First-principles data

| Compound | Space group | System | Functional | Formation energy [eV/atom] |
|---|---|---|---|---|
| CrTaF6 | I4/mmm | - | r2SCAN meta-GGA | -3.03 |
| monoclinic Lu2SiO5 | No. 14 | - | r2SCAN meta-GGA | -3.60 |
| monoclinic SrP3 | No. 12 | - | r2SCAN meta-GGA | -0.78 |
| Sc0.75La0.25Pd3 | Pm-3m | random alloy | r2SCAN meta-GGA | -0.85 |
| orthorhombic Mn2GeS4 | No. 62 | - | r2SCAN meta-GGA | -0.81 |
| (In0.75Al0.25)2O3 | No. 167 | configurationally random alloy | r2SCAN meta-GGA | -2.13 |
| LaRhCoGe2 | I4/mmm | random alloy | r2SCAN meta-GGA | -0.75 |
| Ni2.167Zn0.833V2O8 | Cmce | random alloy | r2SCAN+U | -1.95 |